Calculated properties

1. orthorhombic Nd3SbO7 [Cmcm, orthorhombic]: r2SCAN shifted to the HSE06 gap long-wavelength refractive index 1.97, high-frequency dielectric constant ε_∞ 3.89, real part of the complex refractive index at 589 nm 2.01, Δn (long-wavelength limit) 0.019, birefringence at 589 nm 0.020, ν_d 42